compound; symmetry; case; theory; remark; surface energy [J m-2]
ZrCuGe (0 0 1); P4/nmm; 13.3 Å thick layer; HSE06 hybrid DFT; doubtful: it includes the strain energy of another functional's geometry; 2.00
Mg2SeTe; I-42d; (110) surface, 4.4 Å film; MS-B86bl; doubtful: it includes the strain energy of another functional's geometry; 0.29
TlAlPo₂ (1 0 1); I4/mcm; 5.4 Å thick layer; DFT-LDA; -; 0.26
PtNiAgAl₃ (112̄0); P3m1; 4.3 Å thick layer; DFT (PBEsol); -; 1.62